DFT results

When V₂SrO₅ [Pmmn] (face: (0 1 0)) is calculated with r2SCAN+U, the overpotential of oxygen evolution is 1.83 V, the free energy of the step from OH to O is 0.40 eV and the free energy of adsorbed OH is -0.22 eV.
When FeSbO₄ [Cmmm] (face: (0 1 0), u: Fe 1) is calculated with r2SCAN+U with 1 eV on Fe, the overpotential of oxygen evolution is 0.75 V, the free energy of the step from OH to O is 1.95 eV and the free energy of adsorbed OH is 1.98 eV.
When Fe₂GeO₄ [Pnma] is calculated with r2SCAN+U, the overpotential of oxygen evolution is 0.84 V, the free energy of the step from OH to O is 1.37 eV, the free energy of adsorbed OH is 0.00 eV and the distance from 1.6 eV of the free energy of the step from OH to O is 0.23 eV.
We ran r2SCAN+U on VScO₃ [Ibca] and found that its overpotential of oxygen evolution is 1.40 V, its free energy of the step from OH to O is 0.29 eV and its free energy of adsorbed OH is 0.50 eV.
When O'3-NiNaO₂ [C2/m] is calculated with r2SCAN+U, the overpotential of oxygen evolution is 0.89 V, the free energy of the step from OH to O is 2.12 eV and the free energy of adsorbed OH is 1.72 eV.
We ran r2SCAN+U with 0.1 eV on Mn on alpha-MoMnO₄ (u: Mn 0.1) and found that its overpotential of oxygen evolution is 0.72 V, its free energy of the step from OH to O is 1.95 eV and its free energy of adsorbed OH is 1.00 eV.
When WNiO₄ [P2/c] (u: Ni 5.4) is calculated with r2SCAN+U with 5.4 eV on Ni, the overpotential of oxygen evolution is 1.17 V, the free energy of the step from OH to O is 2.40 eV and the free energy of adsorbed OH is 2.33 eV.